With r2SCAN, we obtain for an O atom (neighbours Ga at 1.86 Å (which has 4 O), Ga at 1.87 Å (4 O), Zn at 1.89 Å (4 O)) in a-In–Ga–Zn–O with cation ratio In:Ga:Zn = 1:1:4 (melt-quench model no. 3, without defects) (remark: not checked against measurements; a learned potential made the glass) an O 1s binding energy shift in the initial-state approximation, relative to the O mean in the pristine film of 0.53 eV.
Calculations on the Be–As pair (neutral atoms, isolated) (classical trajectories on the repulsive branch of the lowest potential curve found, at the stated c.m. energy) with scalar-relativistic Hartree-Fock (remark: not checked against measurements) yield a cross section for momentum transfer at an energy of 100 eV of 2.01 Å², a cross section for momentum transfer at an energy of 300 eV of 1.04 Å², a cross section for momentum transfer at an energy of 1000 eV of 0.442 Å² and a cross section for momentum transfer at an energy of 3000 eV of 0.169 Å².
With HSE06 (partly with r²SCAN force constants) + T-matrix and Boltzmann transport, we obtain for vanadium on the carbon site in 3C-silicon carbide (q = +3, V relaxed off-site to a vacancy–interstitial-like geometry, no electron–phonon scattering, defect density 1e20 cm⁻³) (remark: the same calculation in r2SCAN missed its lab check on dopants that give free carriers; the defect's scattering is probably a little low) a mean phonon relaxation rate due to defect scattering at 2 THz of 0.84 ns⁻¹, a mean phonon relaxation rate due to defect scattering at 3 THz of 7.5 ns⁻¹, a mean phonon relaxation rate due to defect scattering at 4 THz of 140 ns⁻¹, a mean phonon relaxation rate due to defect scattering at 6 THz of 140 ns⁻¹, a mean phonon relaxation rate due to defect scattering at 8 THz of 250 ns⁻¹ and a mean phonon relaxation rate due to defect scattering at 12 THz of 220 ns⁻¹.
Calculations on Ag in fcc Cu: grain-boundary diffusion, Σ9 (221)[11̄0] symmetric tilt with r2SCAN (remark: this method missed its lab check) yield an energy difference between substitutional Ag and the most stable state of Ag there of 0.00 eV, a ΔE(Ag_Cu–V_Cu) vs. the lowest-energy Ag configuration there of 0.10 eV and an energy of the Ag interstitial/interstitialcy relative to the lowest-energy Ag configuration there of 0.88 eV.
Calculations on an In atom (neighbours O at 2.03, 2.05, 2.10 and 2.10 Å; nearest metal Zn at 3.08 Å; 2.24 Å from the defect) at an O vacancy (charge +1; the missing O was bonded to 3 In; nearest metals In at 2.1 Å, In at 2.2 Å, In at 2.3 Å, Ga at 3.0 Å and Ga at 3.4 Å) in a-In–Ga–Zn–O with cation ratio In:Ga:Zn = 3:2:1 with LAK on r²SCAN geometries (remark: not checked against measurements; a learned potential made the glass; it may ionize in a larger cell; the isotropic part lacks core polarization; this form is never the stable one in HSE06) yield an isotropic part of the ¹¹⁵In hyperfine tensor of 231 MHz, a ¹¹⁵In HFCC (smallest-magnitude principal component) of 215 MHz, an intermediate-magnitude principal value of the ¹¹⁵In hyperfine tensor of 217 MHz and a ¹¹⁵In hyperfine coupling tensor principal component (largest in magnitude) of 261 MHz.
Calculations on the reaction GeH4 → GeH3* + H* (dissociative adsorption) on unpassivated W(110) surface (slab model with a 1.13 nm² lateral cell) with rev-vdW-DF2//r²SCAN+rVV10 (remark: not checked against measurements; other bonds change too) yield a reaction energy with the separated reactants as the zero of energy, to the product of -4.18 eV.
Calculations on the Zr–Te pair (neutral atoms, isolated) (different orbitals for different spins, lowest state found) with scalar-relativistic ωB97M-V (remark: unlike r2SCAN's) yield a net number of unpaired spins at a separation of 1.2 Å of 0.00, a net number of unpaired spins at a separation of 1.6 Å of 2, a net number of unpaired spins at a separation of 1.8 Å of 0.00, a net number of unpaired spins at a separation of 2 Å of 0.00, a net number of unpaired spins at a separation of 2.2 Å of 0.00 and a net number of unpaired spins at a separation of 2.4 Å of 0.00.
Calculations on the band of the Hf-Cl stretch of Cl bonded to Hf (mixed with the torsion of OH bonded to Si; one mode per cell) at the reacting site after the step O-H* + HfCl4 → O-HfCl3* + HCl on amorphous SiO2 with 4.1 OH per nm² (1.5 nm² cell) with PBEsol (remark: not checked against measurements; one small patch, and a learned potential made the glass; the product may have lower forms; rough, from few k-points) yield an in-plane infrared intensity I_x + I_y per cell of 59 km/mol.